Computed values

| crystal | case | method | remark | Gibbs energy ΔG of the post-reactive complex relative to the reactants at infinite separation (25 °C) [kJ mol⁻¹] |
|---|---|---|---|---|
| the aqueous cleavage of the Si-N bond of Si(OH)3-N(SiH3)2 (a cluster model of silicon nitride) by HF | 3 further explicit waters, etchant at 1 mol/L, associative path | LC-ωPBE-D3(BJ)/SMD//B3LYP-D4 | this method missed its lab check | -19.7 |
| SiF3-NHSiH3 + NH4⁺/HF2⁻ reaction in water (Si–N cleavage, silicon nitride cluster model) | 3 further explicit waters, etchant at 1 mol/L, its parts already together, associative path | ωB97M-V/C-PCM//B3LYP-D4 | this method missed its lab check | -69.8 |
| Si–Si bond-breaking reaction in H2O solution between the HF2⁻ anion and an edge Si(OH)F-Si unit of the H-saturated Si10 cage representing a silicon (100) facet | 3 further explicit waters, etchant at 1 mol/L, associative path | LC-ωPBE-D3(BJ)/SMD//B3LYP-D4 | this method missed its lab check | -82.4 |
| Si–C bond-breaking reaction of SiF3-CH(SiH3)2 (a cluster modeling SiC or SiCO) with HF2⁻ in water | 3 further explicit waters, etchant at 1 mol/L, associative path | LC-ωPBE-D3(BJ)/SMD//B3LYP-D4 | this method missed its lab check | -104.8 |
| aqueous cleavage of the Al-N bond of Al(OH)2(H2O)-NHAl(OH)2(H2O) (a cluster model of AlN) by H2O2 (keeping its O-O bond) | 3 further explicit waters, etchant at 1 mol/L, a path on which the metal first binds the new group | LC-ωPBE-D3(BJ)/SMD//B3LYP-D4 | this method missed its lab check; includes the metal's uptake of water; the metal may hold too few waters; forms with a further bridge, which can be much lower, were left out | -18.6 |
| F⁻-induced Si–Ge bond scission in the SiGe model cluster SiH2F-GeH3 in water | 3 further explicit waters, etchant at 1 mol/L, associative path | ωB97M-V/C-PCM//B3LYP-D4 | this method missed its lab check | -97.8 |
| the aqueous cleavage of the Mo-O bond of MoO2(OH)-OMoO2OH (a cluster model of MoO3) by acetic acid | 3 further explicit waters, etchant at 1 mol/L, a path on which the metal first binds the new group | r2SCAN-D4/SMD//B3LYP-D4 | this method missed its lab check; includes the metal's uptake of water; the metal may hold too few waters; forms with a further bridge, which can be much lower, were left out | 29.5 |
| aqueous GeH(OH)2-SiH3 + OH⁻ reaction (Ge–Si cleavage, SiGe cluster model) | 3 further explicit waters, etchant at 1 mol/L, associative path | PBE0-D3(BJ)/SMD//B3LYP-D4 | this method missed its lab check | -10.7 |
| cleavage of the Nb–O bond by H3PO4 in water for the NbO(OH)2-ONbO(OH)2 cluster model of Nb2O5 | 3 further explicit waters, etchant at 1 mol/L, a path on which the metal first binds the new group | PBE0-D3(BJ)/SMD//B3LYP-D4 | this method missed its lab check; includes the metal's uptake of water; the metal may hold too few waters; forms with a further bridge, which can be much lower, were left out | -10.5 |
| H2SO4-facilitated water attack on cluster-modeled SiO2 (SiF3-OSi(OH)3) with Si-O bond rupture in an aqueous medium | 3 further explicit waters, etchant at 1 mol/L, its parts already together, associative path | r2SCAN-D4/SMD//B3LYP-D4 | this method missed its lab check | 30.1 |
| the aqueous cleavage of the In-O bond of In(OH)2(H2O)-OGa(OH)2(H2O) (a cluster model of an oxide of In, Ga, Zn or Sn, such as IGZO or ITO) by HF2⁻ | 3 further explicit waters, etchant at 1 mol/L, a path on which the metal first binds the new group | ωB97M-V/C-PCM//B3LYP-D4 | this method missed its lab check; includes the metal's uptake of water; the metal may hold too few waters; forms with a further bridge, which can be much lower, were left out | -55.1 |
| Si–O scission in Si(OH)F2-OH by H3PO4(aq) | 3 further explicit waters, etchant at 1 mol/L, associative path | r2SCAN-D4/SMD//B3LYP-D4 | this method missed its lab check | 7.4 |
| aqueous cleavage of the Si-H bond of Si(SiH3)(NH2)(OH)-H (a cluster model of silicon with nitrogen) by HF2⁻ | 3 further explicit waters, etchant at 1 mol/L, associative path | DLPNO-CCSD(T)/CBS//B3LYP-D4 plus ωB97M-V/SMD solvation | this method missed its lab check | -100.5 |
| cleavage of the In–P bond by HCl in water for the InCl2(H2O)-PH2 cluster model of InP | 3 further explicit waters, etchant at 1 mol/L, its parts already together, a path on which the metal first binds the new group | PBE0-D3(BJ)/SMD//B3LYP-D4 | this method missed its lab check; includes the metal's uptake of water; the metal may hold too few waters | -9.6 |
| cleavage of the In–P bond by HBr in water for the InCl2(H2O)-PH2 cluster model of InP | 3 further explicit waters, etchant at 1 mol/L, its parts already together, a path on which the metal first binds the new group | ωB97M-V/SMD//B3LYP-D4 | this method missed its lab check; includes the metal's uptake of water; the metal may hold too few waters | -34.3 |
| the aqueous cleavage of the Si-Si bond of SiH(SiH3)2-SiH3 (a cluster model of silicon) by water (helped by F⁻) | 3 further explicit waters, etchant at 1 mol/L, associative path | PBE0-D3(BJ)/SMD//B3LYP-D4 | this method missed its lab check | -7.7 |